Simulation summary

the gas-phase reaction Ti(MeCp)F3 → Ti(MeCp)F2 + F
functional: PBE0-D3(BJ)
reaction enthalpy for bond cleavage at 298 K: 506.8 kJ mol⁻¹
ΔS$_{rxn}$ at 298 K and 1 bar: 151 J/(mol K)